Simulation summary

compound	system	theory	remark	C_Q(¹⁷O) [MHz]
non-crystalline InGaZnO₄	O atom (bonded to 2 In, 1 Ga and 1 Zn; to 2 In and 1 Ga without the defect; 3.44 Å from the defect) at an O vacancy (charge 0; the missing O was bonded to 3 In and 1 Ga; nearest metals In at 1.5 Å, In at 2.1 Å, Ga at 2.5 Å, In at 2.8 Å and Ga at 3.5 Å)	HSE06 on r2SCAN geometries	such values missed their lab check; a learned potential made the glass	3.15